{"compound": "Ru7La3", "space_group": "P6_3/mcm, no. 193", "method": "r2SCAN", "density [g/cm³]": 9.40, "energy above competing phases [meV/atom]": 285, "cohesive energy [eV/atom]": 5.45, "states at Fermi level [per eV per atom]": 1.13}
{"compound": "BiGeRuO7", "space_group": "C2", "method": "r2SCAN+rVV10", "density [g/cm³]": 6.63, "energy above competing phases [meV/atom]": 175, "cohesive energy [eV/atom]": 4.48, "states at Fermi level [per eV per atom]": 0.28}
{"compound": "IrMgLiH6", "space_group": "P-43m, no. 215", "method": "r2SCAN", "density [g/cm³]": 5.21, "energy above competing phases [meV/atom]": -29, "cohesive energy [eV/atom]": 3.19}
{"compound": "TiPtF7", "space_group": "C2/c, no. 15", "method": "r2SCAN+rVV10", "density [g/cm³]": 5.33, "energy above competing phases [meV/atom]": -3, "cohesive energy [eV/atom]": 4.56}
{"compound": "Bi4Pd3Rh2", "space_group": "I4/mmm, no. 139", "method": "r2SCAN+rVV10", "density [g/cm³]": 12.19, "energy above competing phases [meV/atom]": 122, "cohesive energy [eV/atom]": 4.04, "states at Fermi level [per eV per atom]": 0.49}
{"compound": "PdV3Sb3", "space_group": "C2/m, no. 12", "method": "r2SCAN+rVV10", "density [g/cm³]": 7.75, "energy above competing phases [meV/atom]": 50, "cohesive energy [eV/atom]": 4.23, "states at Fermi level [per eV per atom]": 0.52}
{"compound": "Ba2PF", "space_group": "Pnma, no. 62", "method": "r2SCAN", "density [g/cm³]": 4.49, "energy above competing phases [meV/atom]": 9, "cohesive energy [eV/atom]": 4.42}
{"compound": "MoCu3O6", "space_group": "P-1, no. 2", "method": "r2SCAN", "density [g/cm³]": 5.68, "energy above competing phases [meV/atom]": 99, "cohesive energy [eV/atom]": 4.63}